Simulation summary

* KCrP₂Se₅S₂ in C2: r²SCAN+rVV10 shifted to the HSE06 gap theoretical E_onset − Eg 0.09 eV, direct absorption edge (α = 10 μm⁻¹) 2.93 eV, direct-transition absorption coefficient α(589 nm) 0.00 per μm, maximum theoretical PV efficiency for a 0.5-micrometer-thick absorber (direct absorption only) 9.9 %
* CrTiIrO₆ in P4₂nm: r²SCAN+U shifted to the HSE06 gap theoretical E_onset − Eg 0.11 eV, direct absorption edge (α = 10 μm⁻¹) 1.03 eV, direct-transition absorption coefficient α(589 nm) 43 per μm, maximum theoretical PV efficiency for a 0.5-micrometer-thick absorber (direct absorption only) 26.0 %
* Cu₂HgGeSeS₃ in Cm: r²SCAN shifted to the HSE06 gap theoretical E_onset − Eg 0.01 eV, direct absorption edge (α = 10 μm⁻¹) 1.98 eV, direct-transition absorption coefficient α(589 nm) 12 per μm, maximum theoretical PV efficiency for a 0.5-micrometer-thick absorber (direct absorption only) 30.3 %
* K4Cd2PbSn in Amm2: r²SCAN shifted to the HSE06 gap + SOC theoretical E_onset − Eg 0.29 eV, direct absorption edge (α = 10 μm⁻¹) 1.31 eV, direct-transition absorption coefficient α(589 nm) 62 per μm, maximum theoretical PV efficiency for a 0.5-micrometer-thick absorber (direct absorption only) 3.0 %
* LiSr2BiS4 in Imma: r²SCAN shifted to the HSE06 gap theoretical E_onset − Eg 0.08 eV, direct absorption edge (α = 10 μm⁻¹) 3.48 eV, direct-transition absorption coefficient α(589 nm) 0.00 per μm, maximum theoretical PV efficiency for a 0.5-micrometer-thick absorber (direct absorption only) 6.8 %
* TlMgGaO₄ in R3m: r²SCAN shifted to the HSE06 gap theoretical E_onset − Eg 0.50 eV, direct absorption edge (α = 10 μm⁻¹) 3.65 eV, direct-transition absorption coefficient α(589 nm) 0.00 per μm, maximum theoretical PV efficiency for a 0.5-micrometer-thick absorber (direct absorption only) 7.4 %
* MgWTe3O12 in P2: r²SCAN shifted to the HSE06 gap theoretical E_onset − Eg 0.37 eV, direct absorption edge (α = 10 μm⁻¹) 3.30 eV, direct-transition absorption coefficient α(589 nm) 0.00 per μm, maximum theoretical PV efficiency for a 0.5-micrometer-thick absorber (direct absorption only) 5.9 %
* Rb₂Sc₂USe₆ in C2/m: r²SCAN+rVV10 shifted to the HSE06 gap theoretical E_onset − Eg 0.08 eV, direct absorption edge (α = 10 μm⁻¹) 3.52 eV, direct-transition absorption coefficient α(589 nm) 0.00 per μm, maximum theoretical PV efficiency for a 0.5-micrometer-thick absorber (direct absorption only) 9.1 %
* Sr₈AsP₃Br₄ in R3̄m: r²SCAN+rVV10 shifted to the HSE06 gap theoretical E_onset − Eg 0.16 eV, direct absorption edge (α = 10 μm⁻¹) 2.63 eV, direct-transition absorption coefficient α(589 nm) 0.00 per μm, maximum theoretical PV efficiency for a 0.5-micrometer-thick absorber (direct absorption only) 16.1 %
* Ba₂S₃ in I4₁md: r²SCAN+rVV10 shifted to the HSE06 gap theoretical E_onset − Eg 0.03 eV, direct absorption edge (α = 10 μm⁻¹) 4.66 eV, direct-transition absorption coefficient α(589 nm) 0.00 per μm, maximum theoretical PV efficiency for a 0.5-micrometer-thick absorber (direct absorption only) 8.6 %
* RbCr₂PaO₈ in C2/m: r²SCAN shifted to the HSE06 gap theoretical E_onset − Eg 0.34 eV, direct absorption edge (α = 10 μm⁻¹) 2.37 eV, direct-transition absorption coefficient α(589 nm) 0.00 per μm, maximum theoretical PV efficiency for a 0.5-micrometer-thick absorber (direct absorption only) 10.7 %
* RbMnTiS₃ in P1̄: r²SCAN shifted to the HSE06 gap theoretical E_onset − Eg 0.16 eV, direct absorption edge (α = 10 μm⁻¹) 1.94 eV, direct-transition absorption coefficient α(589 nm) 8.0 per μm, maximum theoretical PV efficiency for a 0.5-micrometer-thick absorber (direct absorption only) 23.0 %